Calculated properties

ωB97X-D3(BJ) run on gaseous CHF2Br⁺, doublet, cation of: bromodifluoromethane finished: per-atom F Hirshfeld spin population = 0.00, Hirshfeld N_α − N_β for the Br atom = 1.00